| formula | symmetry | system | method | remark | result | measured |
|---|---|---|---|---|---|---|
| PdS₂O₅ | C2/c | (010)-plane biaxial strain: +1.2% | PBEsol+DMFT | - | calculated bandgap 0.87 eV | - |
| ScGeTaO₆ | P4₂nm | - | mBJ | - | calculated bandgap 3.97 eV | - |
| Co₁₃Fe₃ | Amm2 | - | vdW-DF2 | doubtful: it includes the strain energy of another functional's geometry | formation energy from the elements 0.09 eV/atom | - |
| SnPtS₃Te | P3m1 | uniaxially strained by -0.8% along [112̄0] | r2SCAN+rVV10 | - | near-Fermi-level density of states (DOS, window half-width ≈ 0.2 eV) 0.237 states/eV per atom; E_strain 0.488 meV/atom; uniaxial stress (tension positive) -0.686 GPa | - |
| LiAg2InCl6 | R3 | - | WC | - | electron effective mass 0.42 m_e | - |
| SiO2 | Ia-3d | +0.75% biaxial strain in the (111) plane | non-SCC DFTB (tight binding) | - | E_strain 0.830 meV/atom; ⟨σ∥⟩ (tension positive) 1.081 GPa | - |
| Sr₃AsClBr₂ | P4/mmm | (001)-plane biaxial strain: -1% | TASK | - | electron effective mass 0.43 m_e | - |
| C₁₀H₁₂N₂O₈Te₂ | P1̄ | - | r2SCAN0 | - | calculated bandgap 5.38 eV | - |
| Mg₃Pd₃P₄ | P4̄3m | same cell size and shape as Mg₃Cu₃P₄ | LDA | doubtful | near-Fermi-level density of states (DOS, window half-width ≈ 0.2 eV) 0.409 states/eV per atom | - |
| β-beryllia | - | (100)-plane biaxial strain: +1% | mBEEF | - | absorption edge at α = 10 μm⁻¹ 8.992 eV; reflectance at 589 nm 6.031 %; real part of the complex refractive index at 589 nm 1.651; extinction coefficient κ (λ = 589 nm) 0.000; real part of the complex refractive index at 193 nm 1.770; extinction coefficient κ (λ = 193 nm) 0.000 | unstrained BeO (bromellite, P63mc): refractive index 1.728 (single crystal, birefringent) |
| In2Se5 | Cc | -1% uniaxial strain along [100] | HSE06+D3(BJ) | - | calculated bandgap 1.96 eV | - |
| InAl5N6 | P3m1 | -2% biaxial strain in the (0001) plane | PBEsol | - | average volume per atom 10.9 Å^3/atom | - |
| germanium tetrahydride | P2₁2₁2₁ | - | r2SCANh | - | calculated bandgap 7.14 eV | - |
| ZrHg₂Sb | I4̄m2 | (001)-plane biaxial strain: -2.4% | r2SCAN | - | average volume per atom 21.9 Å^3/atom | - |
| HfSiCSn | Pmm2 | - | r2SCAN | - | average volume per atom 18.8 Å^3/atom | - |
| C₂₀H₁₀N₂ | P1̄ | P = 6 GPa | RS-DDH | - | calculated smallest valence-to-conduction band gap at the same k-point 1.536 eV | - |